Calculations on the reaction Mg-O + H2O → Mg-OH + H-O of one molecule with one Mg-O bond in MgSiO3 glass (at one 1.99 Å bond picked as typical, with the attacked Mg bonded to 5 O, and the leaving O to 1 Si and 2 Mg at angles of 121° and 145° to the bond, at the transition state) with r²SCAN+rVV10 (remark: a learned potential made the glass; other bonds change too; the attacked bond doesn't fully break; the product is barely a minimum) yield a d(Mg–O) between the attacked and leaving atoms of 2.46 angstrom, a distance between the attacked Mg and the O of the molecule of 2.05 angstrom, a distance between the O of the molecule and the transferred H of 1.74 angstrom and a distance between the leaving O and the transferred H of 1.00 angstrom.